According to optB88-vdW//r2SCAN+rVV10, the reaction [C4H9O3P]H* + Mo(NtBu)2(NMe2)2 → [C4H9O3P]Mo(NtBu)2(NMe2)* + HNMe2 (Mo(NtBu)2(NMe2)2 = bis(tert-butylimido)bis(dimethylamido)molybdenum) at a full inhibitor layer of butylphosphonic acid (bound by BuPO3H2 + OH* → PC4H10O3* + H2O; 3.4 per nm²), less one molecule per cell, on OH-terminated amorphous SiO2 (4.1 OH nm⁻²) (lateral cell area: 1.45 nm²) (remark: not checked against measurements; a lower path may exist; one patch of a glass that a learned potential made; the slab has a lower form; the top may be a constrained point on the way into the layer) has an E_TS − E(separated reactants) of -1.14 eV.